First-principles data

hexagonal KAs4O6(N3) (No. 191) was studied in HSE06, where its formation energy from the elements equals -0.90 eV/atom. orthorhombic Nb6Si5 (No. 72) was studied in r2SCAN, where its formation energy from the elements equals -0.63 eV/atom. trigonal Ga2Sb2Te5 (No. 164) was studied in rev-vdW-DF2, where its formation energy from the elements equals -0.13 eV/atom. AgCuZnSnTe4 (I-4) was studied in r2SCAN, where its formation energy from the elements equals -0.27 eV/atom. NaTa3O8 (Ibam) was studied in r2SCAN, where its formation energy from the elements equals -3.02 eV/atom. tetragonal TiV2N (No. 129) was studied in r2SCAN, where its formation energy from the elements equals -1.01 eV/atom. monoclinic Ti8Os8P8H (No. 6) (spin-unpolarized) was studied in r2SCAN, where its formation energy from the elements equals -0.87 eV/atom. Within r2SCAN+rVV10, Au6InAl2 (I4/mmm) is found to have a formation energy from the elements of -0.24 eV/atom. In experiments on CaZn2 (Imma), the formation enthalpy is -22.5 kcal/mol (298 K). hexagonal CaZn2 (No. 194) was studied in r2SCAN, where its formation energy from the elements equals -0.30 eV/atom. Within HSE06+D3, orthorhombic molybdenum oxytrifluoride (No. 63) is found to have a formation energy from the elements of -2.36 eV/atom. Within r2SCAN, monoclinic Ag2HgSnTe3S (No. 8) is found to have a formation energy from the elements of -0.20 eV/atom. Within r2SCAN+rVV10, orthorhombic Cu2GeSe2S (No. 36) is found to have a formation energy from the elements of -0.30 eV/atom. Within r2SCAN, orthorhombic Ta3Mo2Os (No. 65) is found to have a formation energy from the elements of -0.36 eV/atom. Within r2SCAN, tetragonal La3Ni2B2N3 (No. 139) is found to have a formation energy from the elements of -1.15 eV/atom. Within r2SCAN, tetragonal Ag6SiO4(SeO4) (No. 141) is found to have a formation energy from the elements of -0.87 eV/atom. Within r2SCAN, rhombohedral Y2Hf2N3 (No. 166) is found to have a formation energy from the elements of -1.59 eV/atom. tetragonal Ir2ZnB2 (No. 139) was studied in r2SCAN, where its formation energy from the elements equals -0.35 eV/atom. Al2SeO6 (P42/mnm) was studied in HSEsol, where its formation energy from the elements equals -2.08 eV/atom. monoclinic Ag16Cd7Ge8MoTe8Se24 (No. 8) was studied in r2SCAN+rVV10, where its formation energy from the elements equals -0.25 eV/atom. Within r2SCAN, orthorhombic scandium monocarbide (No. 62) is found to have a formation energy from the elements of -0.59 eV/atom. tetragonal KTlGeTe5 (No. 140) was studied in r2SCAN, where its formation energy from the elements equals -0.38 eV/atom. Within r2SCAN+rVV10, trigonal dihafnium nitride (No. 164) is found to have a formation energy from the elements of -1.42 eV/atom. Within r2SCAN+rVV10, Nb4AlC2 (Cmcm) is found to have a formation energy from the elements of -0.56 eV/atom. trigonal InSiS3 (No. 162) was studied in optB86b-vdW, where its formation energy from the elements equals -0.63 eV/atom. HfCu (Cmcm) was studied in r2SCAN, where its formation energy from the elements equals -0.13 eV/atom. Within r2SCANh, PbMg8Cd3S12 (P1) is found to have a formation energy from the elements of -1.35 eV/atom. Within r2SCANh, rhombohedral silver bismuth telluride (No. 166) is found to have a formation energy from the elements of -0.20 eV/atom. Within r2SCAN, cubic RaRuO3 (No. 221) is found to have a formation energy from the elements of -1.90 eV/atom. orthorhombic sodium hydrogen cyanamide (No. 57) was studied in r2SCAN+rVV10, where its formation energy from the elements equals -0.37 eV/atom. Within r2SCAN+rVV10, KCuTiTe3 (Cmcm) is found to have a formation energy from the elements of -0.79 eV/atom. tetragonal Ag2HgSiTe4 (No. 121) was studied in r2SCAN+rVV10, where its formation energy from the elements equals -0.10 eV/atom. Within r2SCAN, triclinic Ag13In2 (No. 2) is found to have a formation energy from the elements of -0.03 eV/atom.